formula & symmetry & system & functional & remark & result \\
\hline
CdZn2SSe2 & No. 119 & neutral interstitial hydrogen atom (H_i), calculated in a cell of 30 atoms & r2SCAN+D3(BJ) & - & total spin magnetic moment of the cell 1 Bohr magnetons; maximum local spin moment 0.149 Bohr magnetons \\
Pd2In3 intermetallic & No. 164 & lithium substitutional on indium (Li_In) (6-fold site), 1 of 18 replaced & r2SCAN & doubtful & DOS within ~0.4 eV of EF 0.269 states/eV per atom \\